Computed values

NiAs-type aluminium arsenide
functional: r2SCAN meta-GGA
shortest Al–As distance: 2.63 Å

As4Be2SiSn (space group I-4)
functional: r2SCAN meta-GGA
shortest Be–As distance: 2.26 Å
shortest Si–As distance: 2.38 Å
shortest Sn–As distance: 2.59 Å

Th3P4-type As4Th3
functional: r²SCAN+rVV10
shortest Th–As distance: 3.02 Å

BaFeN2 (space group Cmce)
functional: r2SCAN meta-GGA
shortest Fe–N distance: 1.78 Å
shortest Ba–N distance: 2.75 Å

Br2H6MgN2 (space group Pnma)
functional: r²SCAN+rVV10
shortest N–H distance: 1.02 Å
shortest Mg–N distance: 2.13 Å
shortest H–Br distance: 2.68 Å

O6Si2Ti (space group C2/c)
functional: r2SCAN meta-GGA
shortest Si–O distance: 1.61 Å
shortest Ti–O distance: 1.82 Å

BeO4Zn3 (space group Pmn21)
functional: r2SCAN meta-GGA
shortest Be–O distance: 1.64 Å
shortest Zn–O distance: 1.95 Å

Cu2Ge3O8 (space group C2/m)
functional: r2SCAN meta-GGA
shortest Ge–O distance: 1.83 Å
shortest Cu–O distance: 1.99 Å

IrO7Sm3 (space group Pm)
functional: r2SCAN meta-GGA
shortest Ir–O distance: 1.90 Å
shortest Sm–O distance: 2.26 Å

GeTe4Zn2 (space group I-42m)
functional: r²SCAN+rVV10
shortest Ge–Te distance: 2.61 Å
shortest Zn–Te distance: 2.63 Å

Cl15CoZr6 (space group Im-3m)
functional: r2SCAN meta-GGA
shortest Co–Zr distance: 2.46 Å
shortest Zr–Cl distance: 2.54 Å

F6Ge2Sr (space group C2/m)
functional: r²SCAN+rVV10
shortest Ge–F distance: 1.84 Å
shortest Sr–F distance: 2.48 Å

O3SrTa (space group Pnma)
functional: r2SCAN meta-GGA
shortest Ta–O distance: 2.02 Å
shortest Sr–O distance: 2.69 Å

InSb2Se (space group C2/m)
functional: r²SCAN+rVV10
shortest In–Se distance: 2.68 Å
nearest-neighbour spacing d(Sb–Sb): 2.84 Å
shortest In–Sb distance: 2.85 Å

PSc3 (space group Pnma)
functional: r2SCAN meta-GGA
shortest Sc–P distance: 2.66 Å

CsF3Tl (space group Fm-3m)
functional: r2SCAN meta-GGA
shortest Tl–F distance: 2.17 Å
shortest Cs–F distance: 3.39 Å

NdCrOSe2 (space group C2/m)
functional: r2SCAN meta-GGA
shortest Cr–O distance: 1.99 Å
shortest Nd–O distance: 2.36 Å
shortest Cr–Se distance: 2.54 Å

AlInMnTe4 (space group I-4)
functional: r²SCAN+rVV10
shortest Al–Te distance: 2.63 Å
shortest Mn–Te distance: 2.73 Å
shortest In–Te distance: 2.80 Å

La3O6Sc (space group Cmc21)
functional: r2SCAN meta-GGA
shortest Sc–O distance: 1.97 Å
shortest La–O distance: 2.36 Å

Br9Cs3Er2 (space group R-3c)
functional: r²SCAN+rVV10
shortest Er–Br distance: 2.67 Å
shortest Cs–Br distance: 3.82 Å

N8Sc3Zr5 (space group R-3m)
functional: r2SCAN meta-GGA
shortest Sc–N distance: 2.27 Å
shortest Zr–N distance: 2.28 Å

Ba3Ge2N2 (space group P21/m)
functional: r²SCAN+rVV10
shortest Ge–N distance: 1.88 Å
nearest-neighbour spacing d(Ge–Ge): 2.48 Å
shortest Ba–N distance: 2.65 Å

Se5Te (space group C2)
functional: r²SCAN+rVV10
nearest-neighbour spacing d(Se–Se): 2.38 Å
shortest Te–Se distance: 2.61 Å

CsMo2O8Y (space group P2/c)
functional: r2SCAN meta-GGA
shortest Mo–O distance: 1.72 Å
shortest Y–O distance: 2.29 Å
shortest Cs–O distance: 3.13 Å